monoclinic Sr2AlGeP(010) in P2_1/m, monoclinic (16.9 Å thick layer) was studied in LDA (remark: doubtful: it includes the strain energy of another functional's geometry), where its surface energy σ equals 1.00 J m-2.